{"compound": "W", "space_group": "Im3̄m, no. 229", "system": "in tension along [100], other stresses relaxed", "method": "DFT-r2SCAN", "shortest W-W distance (among the unstrained crystal's neighbours, at the highest stress) [Å]": 2.81, "longest W-W distance (among the unstrained crystal's neighbours, at the highest stress) [Å]": 3.64}